Calculations on H_i–V_Te in zinc-blende CdTe (charge +1, atom: Cd with 3 Te at 2.76 Å, 3.5 Å from the defect) with HSE06 ΔSCF on r2SCAN geometries (remark: such values missed their lab check, which had only other elements) yield a Cd 3d XPS chemical shift relative to the defect-free host of 0.76 eV.